DFT results

monoclinic Li₂ThTeO₆ (P2₁, no. 4) / r²SCAN / energy of formation -2.38 eV/atom
tetragonal BaLu₂ZnO₅ (P4mm, no. 99) / r2SCANh / energy of formation -3.06 eV/atom
KLaHf2S6 (C2/m) / GGA-PBEsol / energy of formation -1.71 eV/atom
Li2Mn(O2)(PO4) (P42/m) / r2SCAN+U / energy of formation -2.04 eV/atom
CsFeGeO4 (I-4) / r²SCAN / energy of formation -1.81 eV/atom
rhombohedral Hg₄Bi₅ (R3̄m, no. 166) / r²SCAN / energy of formation 0.11 eV/atom
monoclinic AgUOsO₆ (P2₁, no. 4) / r²SCAN / energy of formation -1.87 eV/atom
tetragonal TaMn₃Al₂ (I4/mmm, no. 139) / r²SCAN / energy of formation -0.25 eV/atom
orthorhombic Cs₂HfO₃ (Cmcm, no. 63) / r²SCAN / energy of formation -2.70 eV/atom
monoclinic KCaScS₃ (P2₁/m, no. 11) / r2SCAN+rVV10 / energy of formation -2.16 eV/atom
orthorhombic SrPt (Cmcm, no. 63) / GGA-PBE / energy of formation -0.78 eV/atom
rhombohedral KScO₂ (R3̄m, no. 166) / r²SCAN / energy of formation -3.02 eV/atom
rocksalt TiC (Fm3̄m, no. 225) / GGA-PBE / energy of formation -0.83 eV/atom; vs experimental value: formation enthalpy = -183.4 kJ/mol (298 K)
rhombohedral K₃MnInCl₆ (R3̄m, no. 166) / r2SCAN+U+rVV10 / energy of formation -1.78 eV/atom
FeRuO3 (Pc) / r2SCAN+U / energy of formation -1.30 eV/atom
tetragonal Ag₂MnF₄ (I4/mmm, no. 139) / r2SCAN+U / energy of formation -1.86 eV/atom
monoclinic BaTiS₂ (P2₁/m, no. 11) / r²SCAN / energy of formation -1.86 eV/atom
tetragonal RuGa₃ (P4₂/mnm, no. 136) / r²SCAN / energy of formation -0.40 eV/atom
La5Si3 (I4/mcm) / GGA-PBE / energy of formation -0.60 eV/atom
hexagonal Na₂CuBe₃P₃ (P6₃/mmc, no. 194) / r2SCAN+rVV10 / energy of formation -0.39 eV/atom
orthorhombic Cs₂Be₂O₃ (Fmm2, no. 42) / r2SCAN+rVV10 / energy of formation -2.28 eV/atom
monoclinic RbOsV₂O₈ (C2/m, no. 12) / r²SCAN / energy of formation -2.12 eV/atom
thortveitite-type Mn₂As₂O₇ / r2SCAN+U+rVV10 / energy of formation -1.74 eV/atom
Gd2MgZn (P4/mmm) / GGA-PBE / energy of formation -0.23 eV/atom
Mn5F6 (P-31m) / r2SCAN+U / energy of formation -2.02 eV/atom
monoclinic Na₂La₂SnSe₅ (Cm, no. 8) / r2SCAN+rVV10 / energy of formation -1.68 eV/atom
monoclinic Ca₂MnTcO₆ (P2₁/c, no. 14) / r²SCAN / energy of formation -2.52 eV/atom
hexagonal U₃Co₁₃B₂ (P6/mmm, no. 191) / r²SCAN / energy of formation -0.15 eV/atom
monoclinic LiY₂TeBr₅ (Pm, no. 6) / rev-vdW-DF2 / energy of formation -1.70 eV/atom
rhombohedral Sr₂NI (R3̄m, no. 166) / GGA-PBE / energy of formation -1.09 eV/atom
orthorhombic UMoC₂ (Pnma, no. 62) / GGA-PBE / energy of formation -0.32 eV/atom
trigonal Cs₂TiF₆ (P3̄m1, no. 164) / HSE / energy of formation -3.42 eV/atom